Calculated properties

Calculations on gadolinium-doped wurtzite GaN (33.3% of cation sites) ((0001) film, equibiaxial strain -2%, one SQS realization (Ga<sub>32</sub>Gd<sub>16</sub>N<sub>48</sub>), single polarization domain) with r2SCAN+rVV10 yield a piezoelectric tensor component e33 at fixed internal coordinates of -0.98 C/m2, an internal-strain part of the piezoelectric stress constant e33 of 1.98 C/m2 and a C33 (clamped-ion) of 352 GPa.